Simulation summary

When Al₂CS(112̄0) (space group R3̄m, rhombohedral) (6.4 Å thick) is calculated with rev-vdW-DF2, the CBM depth below vacuum is 4.26 eV.
We ran GGA-PBE on indium monoselenide (space group Pnnm, orthorhombic) and found that its formation enthalpy is -0.48 eV atom⁻¹. When InSe (phase not stated) is measured, the formation enthalpy is -28.2 kcal/mol (298 K, combustion calorimetry).
When PtAg2H2 (space group C2/m) is calculated with GGA-PBEsol, the cell length a is 4.775 Å, the unit cell dimension b is 10.35 Å, the lattice parameter c is 2.888 Å, the density ρ is 12.05 g/cc, the mean nearest-neighbour distance is 1.778 Å and the mean nearest-neighbor distance d_NN(Ag) is 1.927 Å.
We ran HSE03 on CdCl2-type cobalt chloride and found that its maximum site-projected spin moment is 2.686 Bohr magnetons. Measurements on it find an ordered moment of 3.1 μB (rhombohedral, for Co, neutron diffraction).